We ran r2SCAN on HSE06 geometries on a pair made of a N interstitial and a B-for-Ga substitution in gallium mononitride (charge 0, spin 1/2, about Cs symmetry, nucleus: Ga with 4 N at 1.91 to 2.01 Å, 2.41 Å from the atom with the most spin, mean of 2 alike) and found that its ⁶⁹Ga nuclear quadrupole coupling eQV_zz/h is 34.0 MHz and its atomic spin population (Voronoi partitioning) is 0.017 electrons. When a N interstitial in monoclinic gallium sesquioxide (charge 0, spin 1/2, about C1 symmetry, nucleus: Ga with 1 N at 1.94 Å and 5 O at 1.95 to 2.15 Å, 1.94 Å from the atom with the most spin) is calculated with DD-PBE0 on HSE06 geometries, the ⁶⁹Ga nuclear quadrupole coupling eQV_zz/h is -26.9 MHz and the atomic spin population (Voronoi partitioning) is -0.002 electrons. When a vacancy on the In sublattice in indium gallium zinc oxide (No. 10) (Ga and Zn ordered in rows, charge -1, spin 1, on the In site with 6 O at a mean 2.19 Å, about C2h symmetry, nucleus: Ga with 5 O at 1.87 to 2.17 Å, 3.7 Å from the atom with the most spin, mean of 4 alike) is calculated with DFT-HSE06 (remark: this charge is never the stable one), the ⁶⁹Ga nuclear quadrupole coupling eQV_zz/h is 10.4 MHz, the ηQ is 0.16 and the atomic spin population (Voronoi partitioning) is -0.001 electrons.